First-principles data

[HSE06] argutite (GeO₂), cobalt incorporated on the germanium sublattice, charge 0, spin 1/2, about D2h symmetry, nucleus: Co with 6 O at 1.87 Å, part of the defect and with the most spin (remark: transition-metal guests' couplings missed their lab check; the orbital term is left out, and may be large): cobalt-59 hyperfine interaction tensor eigenvalue closest to zero = 15.3 MHz, principal component of A(⁵⁹Co) with intermediate magnitude = 49.7 MHz, largest-magnitude principal value of the ⁵⁹Co hyperfine tensor = -414 MHz, core-polarisation part of A_iso(⁵⁹Co) = -263 MHz